Computed values

| compound | system | theory | remark | segregation energy from a substitutional site in bulk Mo (negative if bound) (most stable site) [eV] |
|---|---|---|---|---|
| Y at the Σ19 (116)[1-10] symmetric tilt grain boundary in bcc Mo | one solute atom per 0.61 nm² | RPBE | the same calculation in r2SCAN missed its lab check | -2.60 |